First-principles data

Task: estimate the r2SCAN+U result for orthorhombic BaMnO(BO₃) [No. 62].
Answer: minimum boron–oxygen bond distance d_min 1.37 Å, minimum manganese–oxygen bond distance d_min 1.87 Å and minimum barium–oxygen bond distance d_min 2.55 Å

Q: What does r2SCAN+U+rVV10 give for triclinic V(C₄O₄)(OH)·3H₂O [No. 2]?
A: The minimum hydrogen–oxygen bond distance d_min is 0.98 Å, the minimum carbon–oxygen bond distance d_min is 1.24 Å and the minimum vanadium–oxygen bond distance d_min is 1.98 Å.

Task: estimate the r2SCAN meta-GGA result for tetragonal Y₂PdZn₃Ga₄ [No. 115].
Answer: minimum zinc–gallium bond distance d_min 2.40 Å, minimum palladium–gallium bond distance d_min 2.51 Å and minimum yttrium–zinc bond distance d_min 3.15 Å

Task: estimate the r2SCAN meta-GGA result for tetragonal LaPt₂AlSi [No. 129].
Answer: minimum platinum–silicon bond distance d_min 2.42 Å, minimum platinum–aluminum bond distance d_min 2.57 Å and minimum lanthanum–platinum bond distance d_min 3.25 Å